compound  functional  remark  result
the (20-23)[1-210] symmetric tilt grain boundary in hcp Ti  RPBE  the same calculation in r2SCAN missed its lab check  specific grain boundary energy 0.626 J/m²
the Σ51 (1 1 10)[1-10] symmetric tilt grain boundary in bcc Ta  r2SCAN  this method missed its lab check  interfacial energy of the grain boundary 1.097 J/m²; areal excess volume 0.06 Å
Σ37 (610)[001] symmetric tilt grain boundary in bcc W  PBEsol  the same calculation in r2SCAN missed its lab check  specific grain boundary energy 2.293 J/m²
asymmetric 48.9° grain boundary (1 -4 0)/(-10 -2 7) (Σ51) in L12 Al3Sc  RPBE  not checked against measurements  interfacial energy of the grain boundary 0.95 J/m²
Σ7 (111) twist grain boundary in fcc Cu  RPBE  the same calculation in r2SCAN missed its lab check  specific grain boundary energy 0.334 J/m²
Σ13 (510)[001] symmetric tilt grain boundary in C11b WSi2  RPBE  not checked against measurements  specific grain boundary energy 1.566 J/m²
Σ5(310)[001] STGB in fcc Ag  r2SCAN  this method missed its lab check  interfacial energy of the grain boundary 0.552 J/m²; areal excess volume 0.39 Å
Σ33(441)[1-10] symmetric tilt GB in fcc Au  PBEsol  the same calculation in r2SCAN missed its lab check  specific grain boundary energy 0.480 J/m²